Computed values

NaZnHgGaO4 [No. 82]
functional: LDA
hole mass (harmonic mean over directions): 0.481 m_e
energy of mixing from NaHg2GaO4 and NaZn2GaO4 in the I-42m structure: -16.64 meV/atom

RhTeBr [No. 11], isolated sheet, thickness of 4 layers
functional: EV93
remark: doubtful
hole mass (harmonic mean over directions): 0.298 m_e

CoRh3As4P4 [No. 1]
functional: PBEsol
hole mass (harmonic mean over directions): 0.233 m_e
median energy of the optical transitions: 2.706 eV
energy of mixing from RhAsP and CoAsP in the P21/c structure: 15.25 meV/atom

Mn3Al3SiGe2 [No. 42]
functional: PBEsol
remark: doubtful
hole mass (harmonic mean over directions): 1.004 m_e